| formula | system | theory | Mo-O distance (new bond in the first product) [Å] | Mo-O Mayer bond order (new bond in the first product) | Hirshfeld charge on the Mo in the first product [e] | H-O distance (new bond in the second product) [Å] | H-O Mayer bond order (new bond in the second product) |
|---|---|---|---|---|---|---|---|
| gas-phase protolysis MoO2(acac)2 + CH3OH → MoO2(CH3O)(acac) + Hacac | Hacac: acetylacetone (enol), acac: acetylacetonate | ωB97X-D3(BJ) | 1.87 | 0.98 | 0.96 | 1.01 | 0.86 |